With transition-state theory on optB88-vdW//r2SCAN+rVV10 (no better than guessing on published processes), we obtain for the initial uptake of tricarbonyl(trimethylenemethane)ruthenium after the inhibitor 3-hexyne (100 Pa; a full layer wherever it stays) on bare C54-TiSi2(001) versus amorphous SiO2 with 4.1 OH per nm² (precursor at 10 Pa) (remark: r2SCAN+rVV10 missed its lab check on sticking probabilities; first steps on ideal surfaces, not a film's selectivity; one patch of a glass that a learned potential made; the limits are for a further step that takes 1 s or no time; the reference surface relaxed to a lower form; the slab has a lower form; this approach missed its lab check on selectivity; uptake on TiSi2(001) is rough) a lower-bound log₁₀ uptake-rate ratio, TiSi2(001)/SiO2, at 150 °C of -15.7, a lower-bound log₁₀ uptake-rate ratio, TiSi2(001)/SiO2, at 250 °C of -15.5, a lower-bound log₁₀ uptake-rate ratio, TiSi2(001)/SiO2, at 350 °C of -15.2, an upper bound on log10(r_TiSi2(001)/r_SiO2) at 150 °C of -12.7, an upper bound on log10(r_TiSi2(001)/r_SiO2) at 250 °C of -8.3 and an upper bound on log10(r_TiSi2(001)/r_SiO2) at 350 °C of -5.0.